Simulation summary

LAK ΔSCF on r²SCAN geometries run on non-crystalline In-Ga oxide of metal composition In:Ga = 2:1, defect-free, melt-quenched sample 3 (remark: such values missed their lab check; a learned potential made the glass) finished: shift in the average binding-energy separation (O 1s minus In 3d) with respect to crystalline In2O3 = -0.12 eV, offset of the mean oxygen 1s minus gallium 2p binding-energy difference from the crystalline beta-Ga2O3 value = -0.52 eV
r²SCAN ΔSCF run on amorphous In-Ga-Zn oxide (In:Ga:Zn = 1:3:2), defect-free (remark: such values missed their lab check; a learned potential made the glass) finished: change in the mean O 1s − In 3d binding-energy difference relative to crystalline In2O3, highest of 8 quenched samples = 0.42 eV, 1σ spread of the change in the mean binding energy difference (O 1s − In 3d) across 8 quenched samples = 0.12 eV, change in the mean O 1s − Zn 2p binding-energy difference relative to crystalline ZnO, mean over 8 quenched samples = -0.24 eV, minimum over 8 quenched samples of the change in the average O 1s minus Zn 2p binding-energy separation relative to crystalline ZnO = -0.33 eV, change in the mean O 1s − Zn 2p binding-energy difference relative to crystalline ZnO, highest of 8 quenched samples = -0.14 eV, 1σ spread of the change in the mean binding energy difference (O 1s − Zn 2p) across 8 quenched samples = 0.06 eV